Simulation summary

gas-phase abstraction Al(CH3CH(CH3)O)(CH3)2 + NH2 → Al(CH3CH(CH3)O)(CH2)(CH3) + NH3
functional: PBE0-D3(BJ)//ωB97X-D3(BJ)
remark: the same calculation in ωB97M-V missed its lab check on activation energies; the saddle lies below the separated products
H(TS) − H(separated reactants) at 298 K on the doublet (S = 1/2) surface: -39.9 kJ/mol

Ge(100)-(2×1), with one H on each dimer atom, etch step (*Ge)2(*GeH)GeF + HF(g) + H2O(g) → (*Ge)2GeF2 + *GeH2 + H2O(g) (HF breaking the Ge-Ge dimer bond, with H2O as the proton's relay), 1.28 nm² cell
functional: transition-state theory on HSE06-D3(BJ)//r2SCAN+rVV10
remark: r2SCAN+rVV10 missed its lab check on barriers
log10(k/s⁻¹) for barrier crossing from the adsorbed state at 25 °C: -11.3
log10(k/s⁻¹) for barrier crossing from the adsorbed state at 250 °C: -1.3
log10(k/s⁻¹) for barrier crossing from the adsorbed state at 600 °C: 4.1

elementary step Ta(CH3)3Cl2* → Ta(CH3)2Cl2* + CH3* over the Si termination of TaSi2(10-12) in the presence of preadsorbed iodine (6.5 atoms/nm²), 1.53 nm² cell
functional: harmonic transition-state theory on rev-vdW-DF2
remark: this method missed its lab check on clean surfaces' barriers; the surface itself rearranges; an adsorbed state may be short-lived; the layer rearranges into a higher form than its reference, and a lower one may exist; the search may have missed a lower arrangement of the layer; only an estimate, as no saddle converged; may be too fast, as any rise to the separated fragments isn't counted
log10 of the forward rate constant in s⁻¹ at 200 °C: -9.1
log10 of the forward rate constant in s⁻¹ at 300 °C: -5.8
log10 of the forward rate constant in s⁻¹ at 400 °C: -3.4

Sn at the Σ5 CSL twist boundary on the (001) plane of fcc Ir, substituting for Ir, 2.71 solute atoms per nm²
functional: r²SCAN
closest Sn-Ir approach: 2.79 Å
Q_Bader of solute Sn: 1.10 e
grain boundary expansion relative to the clean boundary, measured along the boundary normal: 0.10 Å

CdTe (space group F-43m), N on Te's site at the Cd core of the 30° Shockley partial, Burgers vector 1/6⟨112⟩, line along ⟨110⟩, glide plane (111), core structure: glide set, unreconstructed, one defect per 18.5 Å of line
functional: r²SCAN
remark: this method missed its lab check in Si; includes the potential of a charged line, which depends on the cell
dislocation binding energy for a Fermi level 0.36 eV above the valence band maximum, positive if attractive: 0.69 eV
dislocation binding energy for a Fermi level 1.12 eV above the valence band maximum, positive if attractive: 0.69 eV

α-aluminium oxide, pair made of C substituting for O and an O monovacancy, net spin 1 μB at charge -1 and 0 μB at charge -2, in a metastable form at charge -1
functional: DD-r2SCAN
remark: such values missed their lab check
emission FWHM at 0 K for electron capture in charge state -1: 0.76 eV
PL band width W(0 K) for hole capture by the -2 state: 0.72 eV

single PtSe2 sheet placed on a single polar sheet of CuBiP2Se6, √3×√3 on 1×1 cells, rotated by 30°, the polar layer strained to fit, the polar layer's dipole away from PtSe2, which lies on its side without the Cu
functional: rev-vdW-DF2
remark: not checked against measurements; sensitive to the choice of valence shells
energy per unit area required to separate the layers: 19.21 meV Å⁻²
vertical separation between the closest atomic planes of neighboring layers: 3.080 Å

In-Ga-Zn oxide (amorphous, 3:1:1 metal atomic ratio), In atom (bonded to 5 O; 3.10 Å from the defect) at an O vacancy (charge +2; the missing O was bonded to 2 In, 1 Ga and 1 Zn; nearest metals Zn at 2.3 Å, In at 2.5 Å, In at 2.7 Å, Ga at 2.9 Å and In at 3.1 Å)
functional: HSE06 on r2SCAN geometries
remark: such values missed their lab check, which had only other elements; a learned potential made the glass
¹¹⁵In C_Q: 256 MHz

α-cristobalite SiO2(101) with 4.9 single silanols per nm², C atom (in a molecule with no bond to the surface; bonded to 2 H and 2 C; one of 2 alike) of intact adsorbed (1,3-cyclohexadiene)(methylcyclopentadienyl)iridium, coverage 0.61 per nm²
functional: PBEsol ΔSCF on r2SCAN+rVV10 geometries
remark: not checked against measurements
core-level C 1s binding-energy shift (relative to C bonded to 2 H and 2 C in gaseous Ir(MeCp)(chd)): 0.11 eV

zinc-blende GaAs (space group F-43m), Ga on As's site next to a vacancy of As, charge +2, spin 1/2, about Cs symmetry, nucleus: As with 4 Ga at 2.44 to 2.47 Å, 3.99 Å from the atom with the most spin, mean of 2 alike
functional: DD-PBE0 on HSE06 geometries
remark: probably depends on the cell's size
eQV_zz/h at the ⁷⁵As nucleus: 16.6 MHz
Voronoi atomic spin population ρ: 0.067 electrons

Ru(C6H6)(chd) adsorbed on Al-terminated RuAl(100) precovered with 1.2 chd per nm², 1.61 nm² cell, chd: 1,3-cyclohexadiene
functional: rev-vdW-DF2
q_ads (Bader): -0.07 e
ΔWF on adsorption: -0.08 eV
highest harmonic wavenumber of the adsorbate: 3092 cm-1

indium zinc oxide (amorphous, 5 In per 1 Zn), O atom (neighbours Zn at 1.86 Å (which has 4 O), In at 2.03 Å (5 O), In at 2.12 Å (5 O); 2.11 Å from the defect) at an O vacancy (charge +2; the missing O was bonded to 3 In; nearest metals In at 2.1 Å, In at 2.1 Å, In at 2.7 Å, Zn at 3.0 Å and In at 3.8 Å), 1 eV broadening, energy scale calibrated to ZnO's measured peak
functional: r2SCAN with half a core hole
remark: such values missed their lab check; a learned potential made the glass
O K-edge onset energy (σ = 0.25 Mb): 531.56 eV
intensity-weighted mean energy of the O K-edge absorption (528–548 eV): 538.65 eV
O K-edge NEXAFS peak position (1st of 2): 534.3 eV
E_peak (O K-edge XAS, 2nd of 2 peaks): 538.2 eV

amorphous In-Zn oxide (In:Zn = 1:5), Zn atom (bonded to 4 O at 1.90 to 2.10 Å), defect-free, quenched sample 6
functional: LAK on r2SCAN geometries
remark: such values missed their lab check; a learned potential made the glass
⁶⁷Zn NQCC (C_Q): -24.6 MHz

4H-SiC(000-1) with a full H monolayer on the surface C atoms, after 6.1 nm⁻² of the H have been replaced by Cl, 0.98 nm² cell
functional: r2SCAN+rVV10
remark: on the hexagonally stacked one of this polytype's two terraces
mean net atomic charge (Bader) of added Cl with 1 C neighbors: -0.27 e
average Cl–C distance for added Cl with 1 bonded C neighbours: 1.826 Å

Ge in the Σ5 (001) twist grain boundary of FCC Cu, substituting for Cu 1.1 Å from the boundary plane, one solute atom per 0.64 nm²
functional: r²SCAN
remark: this method missed its lab check
E_seg vs. substitutional solute in bulk Cu (E_seg < 0: segregation favored): -0.25 eV

wurtzite GaN (space group P63mc), interstitial Ni, charge 0, atom: N with 1 Ni at 1.87 Å and 3 Ga at 1.88 to 1.96 Å, 1.9 Å from the defect
functional: r2SCAN ΔSCF
remark: such values missed their lab check
change in nitrogen 1s binding energy from its perfect-crystal value: -0.47 eV
initial-state N 1s binding-energy shift with respect to the pristine crystal: -0.25 eV
ΔE_B(N 1s) due to final-state effects (vs. the pristine host): -0.22 eV

SiH3Cl* → SiH2Cl* + H* on Si-terminated C54-TiSi2(111) with 15.4 F/nm² preadsorbed, 1.36 nm² cell
functional: harmonic transition-state theory on rev-vdW-DF2
remark: this method missed its lab check on clean surfaces' barriers; the surface itself rearranges; the layer rearranges into a lower form than its reference; the layer has a lower arrangement that the search missed; the barrier may be too high, as the path starts above the reactants' lowest state; counts from the reactant's rearranged layer; the top may be too high, as its layer is in a higher form than the reactant's; may include a further rebuilding of the surface
log10 of the forward rate constant in s⁻¹ at 200 °C: -12.5
log10 of the forward rate constant in s⁻¹ at 300 °C: -8.5
log10 of the forward rate constant in s⁻¹ at 400 °C: -5.6

reaction SiH2I2* → SiHI2* + H* on Si-terminated tetragonal MoSi2(112) precovered with 3.6 (Cp) per nm², 1.65 nm² cell
functional: r2SCAN+rVV10//rev-vdW-DF2
remark: not checked against measurements; the layer rearranges into a higher form than its reference, and a lower one may exist; the search may have missed a lower arrangement of the layer
reaction energy for separately adsorbed reactants and products: 0.11 eV

H-terminated Si(110) (apart from the reaction site), band of the antisymmetric Ga-C stretch of CH3 bonded to Ga (one mode per cell) at the reacting site after the step Ga(CH3)3(g) → Ga(CH3)2* + CH3* (at two bonded surface atoms (bare Si and bare Si)), 1.3 nm² cell
functional: r2SCAN+rVV10
remark: not checked against measurements; the product may have lower forms
per-cell infrared absorption intensity for light polarized normal to the surface: 0.1 km/mol

dinickel silicide (space group Pnma, no. 62), V_Si–Cl complex, Cl next to 9 Ni
functional: r²SCAN
d_min(Cl-Ni): 2.23 Å
off-centre distance of chlorine from the closest ideal silicon site (vacated): 0.22 Å

the aqueous cleavage of the Si-O bond of Si(OSiH3)F2-OSiH3 (a cluster model of SiO2) by HF2⁻, 2 further explicit waters, etchant at 1 mol/L, associative path
functional: ωB97M-V/SMD//B3LYP-D4
remark: this method missed its lab check
ΔE_elec of the adduct intermediate Int3 vs. separated reactants: -87.0 kJ/mol
electronic energy of TS4 (Si–O bond cleavage) relative to the separated reactants: -71.0 kJ/mol
electronic energy of the post-reaction complex with respect to the separated reactants: -82.8 kJ/mol

O vacancy decorated with NH near the interface of amorphous HfO2 on amorphous SiO2, 5.5 Å into the amorphous SiO2 from interface 1
functional: r²SCAN
remark: one site in one model; not checked against measurements
reaction energy for passivation with N2 and H2 molecules as sources and sinks of atoms (negative if exothermic), E_F at mid-gap of amorphous HfO2: -1.33 eV
ΔE for passivation by NH3 with H2 released, negative if exothermic, E_F at mid-gap of a-HfO2: -0.34 eV

interfacial In dangling bond backed by two P and one O, with Cl added, in HfO2 on In-terminated InP(001), 1.0 Å into the InP from interface 2, the lower cation-terminated (001) face of InP against HfO2
functional: HSE
remark: one site in one model; the site was built around H, so may be tight; a lower structure may be missing; the passivant also bonds to other atoms; not checked against measurements
E_pass (vs. Cl2 molecules, E_F at InP midgap, exothermic if negative): -0.95 eV
passivation ΔE (exothermic negative) for reaction with HCl giving off 1/2 H2, Fermi level at gap center of InP: 0.03 eV

the reaction H2* → 2 H* on Mo(321) precovered with 3.0 (CH3)3CN per nm², 1.67 nm² cell
functional: harmonic transition-state theory on rev-vdW-DF2
remark: this method missed its lab check on clean surfaces' barriers; the layer has a lower arrangement that the search missed; the layer rearranges into a higher form than its reference, and a lower one may exist; the search may have missed a lower arrangement of the layer
base-10 logarithm of the per-site reverse rate constant in s⁻¹ at 300 °C and unit coverages: 0.2
log10(reaction probability per collision from the gas) at 300 °C, site blocking by the layer ignored: -0.5

ordered Hf0.5Zr0.5O2 (space group Cmmm, no. 65), Mn substituting for Hf
functional: HSE
remark: this charge state isn't settled
nearest-neighbour distance d_NN of Mn (neighbour: O), charge +1: 1.86 Å
off-center distance of the Mn dopant, charge state +1: 0.11 Å
nearest-neighbour distance d_NN of Mn (neighbour: O), charge 0: 1.95 Å
off-center distance of the Mn dopant, charge state 0: 0.00 Å
nearest-neighbour distance d_NN of Mn (neighbour: O), charge -1: 2.00 Å
off-center distance of the Mn dopant, charge state -1: 0.00 Å

Ru(0001) with a quarter monolayer of atomic oxygen adsorbed at hcp hollows in a (2×2) arrangement, C atom (bonded to 3 H and Si) of intact adsorbed SiMeCl3, coverage 0.99 per nm²
functional: RPBE ΔSCF on r2SCAN+rVV10 geometries
remark: its lab check passed, but had no case like this; at best metastable, as a reacted form is lower
C 1s binding energy (referenced to the Fermi level, calibrated to one measured line): 284.81 eV

Aurivillius-phase SBT (space group Cmc21, no. 36), La substituting for Bi
functional: HSE
remark: less sure for a partly filled d or f shell; the carriers may be the host's own; a charge may not be stable; the host's gap is unsure
charge-state transition level (2+/4+) referenced to the VBM: 0.99 eV
charge-state transition level (2+/4+) under the CBM: 2.76 eV
charge-state transition level (0/2+) referenced to the VBM: 1.00 eV
charge-state transition level (0/2+) under the CBM: 2.76 eV

gas-phase ion-pair formation e⁻ + Bi(NMe2)3 → Bi(NMe2)2⁻ + NMe2⁺ (rearranged) + e⁻
functional: B2GP-PLYP-D3(BJ)//ωB97X-D3(BJ)
remark: not checked against measurements
thermochemical threshold at 0 K: 6.47 eV

In-Ga-Zn oxide (amorphous, 1:4:1 metal atomic ratio), O atom (bonded to 2 Ga and 1 Zn; 2.02 Å from the defect) at an O vacancy (charge 0; the missing O was bonded to 1 In, 1 Ga and 1 Zn; nearest metals Ga at 1.5 Å, In at 1.8 Å, Zn at 2.5 Å, Ga at 3.3 Å and Ga at 3.5 Å)
functional: HSE06 on r2SCAN geometries
remark: such values missed their lab check; a learned potential made the glass
¹⁷O quadrupolar coupling constant C_Q: 5.88 MHz

ordered Mg0.75Cd0.25Te (space group P-43m, no. 215), Nb substituting for Cd, an ordered alloy
functional: HSE
lowest stable charge state q: 0.00 e

Zn2SnO4 (P4122) with 6.25% of the Zn sites occupied by Sb (1.5×10²¹ cm⁻³), periodic array of neutral dopants, site beside 4 O, at the undoped r2SCAN lattice, site symmetry 2, no spin-orbit coupling
functional: HSE06 on r2SCAN geometries
remark: this method missed its lab check
computed doped-minus-undoped band gap difference using the host-like band edges: 0.438 eV

indium gallium oxide (amorphous, 3 In per 1 Ga), O atom (neighbours Ga at 1.85 Å (which has 4 O), In at 2.10 Å (6 O), In at 2.24 Å (6 O)), defect-free, quenched sample 5, 1 eV broadening, energy scale calibrated to ZnO's measured peak
functional: LAK with a full core hole on r2SCAN geometries
remark: not checked against measurements; a learned potential made the glass
oxygen K-edge photoabsorption cross section at peak 1 of 3: 1.15 Mb
O K-edge XANES peak height (absolute cross section, 2nd of 3 peaks): 0.54 Mb
O K-edge XANES peak cross-section (peak 3 of 3): 0.31 Mb